Compound; Case; Functional; Remark; Result
gaseous (COF)2; name: oxalyl fluoride; binary-encounter-Bethe (BEB) theory on G0W0 levels//ωB97X-D3(BJ); this method missed its lab check; peak total electron-impact ionization cross section 7.85 Å²
gaseous AlMe3(C2H4); name: (ethylene)trimethylaluminium; binary-encounter-Bethe (BEB) theory on G0W0 levels//ωB97X-D3(BJ); this method missed its lab check; peak total electron-impact ionization cross section 19.1 Å²
gaseous TaCl4(OiPr); name: tetrachloro(isopropoxo)tantalum; binary-encounter-Bethe (BEB) theory on G0W0 levels//ωB97X-D3(BJ); not checked against measurements; "peak total electron-impact ionization cross section 28.0 Å²; electron energy at the peak of the ionization cross section 72 eV"
gaseous Co(C2Me2)(CO)2(NO); name: (2-butyne)dicarbonyl(nitrosyl)cobalt; binary-encounter-Bethe (BEB) theory on G0W0 levels//ωB97X-D3(BJ); "not checked against measurements; spin-contaminated"; "peak total electron-impact ionization cross section 23.3 Å²; electron energy at the peak of the ionization cross section 90 eV"
gaseous Zr(CH2tBu)Cl3; name: trichloro(neopentyl)zirconium; binary-encounter-Bethe (BEB) theory on G0W0 levels//ωB97X-D3(BJ); not checked against measurements; "peak total electron-impact ionization cross section 29.0 Å²; electron energy at the peak of the ionization cross section 71 eV"
gaseous Ru(PF3)5; name: pentakis(trifluorophosphine)ruthenium; binary-encounter-Bethe (BEB) theory on Hartree-Fock orbitals with an ωB97M-V threshold; not checked against measurements; "peak total electron-impact ionization cross section 28.0 Å²; electron energy at the peak of the ionization cross section 114 eV"
gaseous AsCl2(NHtBu); name: (tert-butylamino)dichloroarsine; binary-encounter-Bethe (BEB) theory on G0W0 levels//ωB97X-D3(BJ); this method missed its lab check; peak total electron-impact ionization cross section 24.6 Å²
gaseous GaH(NMe2); name: (dimethylamido)hydridogallium; binary-encounter-Bethe (BEB) theory on G0W0 levels//ωB97X-D3(BJ); this method missed its lab check; peak total electron-impact ionization cross section 12.5 Å²
gaseous SiCl2(NHMe2); name: dichloro(dimethylamine)silicon; binary-encounter-Bethe (BEB) theory on Hartree-Fock orbitals with an ωB97M-V threshold; this method missed its lab check; peak total electron-impact ionization cross section 17.3 Å²
gaseous Si(OH)3; name: trihydroxosilicon; binary-encounter-Bethe (BEB) theory on Hartree-Fock orbitals with an ωB97M-V threshold; this method missed its lab check; peak total electron-impact ionization cross section 7.79 Å²
gaseous InCl2; name: indium dichloride; binary-encounter-Bethe (BEB) theory on Hartree-Fock orbitals with an ωB97M-V threshold; this method missed its lab check; peak total electron-impact ionization cross section 10.1 Å²
gaseous SiCl3(NHMe); name: trichloro(methylamino)silane; binary-encounter-Bethe (BEB) theory on Hartree-Fock orbitals with an ωB97M-V threshold; this method missed its lab check; peak total electron-impact ionization cross section 16.2 Å²